Computed values

triclinic Mg3Mo2O8(SeO3) [P-1] by r2SCAN+SOC -> r2SCAN gap with the coupling 3.08 eV
tetragonal Rb2MgSnTe4 [I-42m] by r2SCAN+SOC -> r2SCAN gap with the coupling 1.15 eV
monoclinic Y(CH3ON)2(HCO2)3 [C2] by r2SCAN+SOC -> r2SCAN gap with the coupling 5.15 eV
cubic Cs2BaZnF6 [Fm-3m] by r2SCAN+SOC -> r2SCAN gap with the coupling 5.97 eV
triclinic C14H12N2O4 [P-1] by r2SCAN+SOC -> r2SCAN gap with the coupling 2.92 eV
K2AtBr [R-3m] by r2SCAN+SOC -> r2SCAN gap with the coupling 2.89 eV
rhombohedral CsPbF3 by r2SCAN+SOC -> r2SCAN gap with the coupling 3.08 eV
monoclinic Li2CaBr4 [C2/m] by r2SCAN+SOC -> r2SCAN gap with the coupling 5.27 eV
monoclinic Na3AlO3 [P2_1/c] by r2SCAN+SOC -> r2SCAN gap with the coupling 3.51 eV
KCuZnS2 [Cmme] by r2SCAN+SOC -> r2SCAN gap with the coupling 2.43 eV
tetragonal Ta2Ir2GaSb [I-42d] by r2SCAN+SOC -> r2SCAN gap with the coupling 0.91 eV
tetragonal K2MgWO2(PO4)2 [P4_12_12] by r2SCAN+SOC -> r2SCAN gap with the coupling 3.66 eV
monoclinic Tl2Pt(CN)4 [P2_1/c] by r2SCAN+SOC -> r2SCAN gap with the coupling 2.57 eV
triclinic C9H6FNO3S [P-1] by r2SCAN+SOC -> r2SCAN gap with the coupling 3.28 eV
C2H14N6O6P2Zn [Fdd2] by r2SCAN+SOC -> r2SCAN gap with the coupling 5.65 eV
Li2YInS4 [P2/m] by r2SCAN+SOC -> r2SCAN gap with the coupling 1.76 eV